DFT results

| formula | symmetry | theory | N(E) within ~0.4 eV of E_F [states/eV per atom] | largest local magnetic moment (spin contribution) [Bohr magnetons] | magnitude of the largest atomic orbital magnetic moment [Bohr magnetons] |
|---|---|---|---|---|---|
| Y2Co2O5 | P4_2/m | PBEsol+SOC | 0.510 | 0.916 | 0.090 |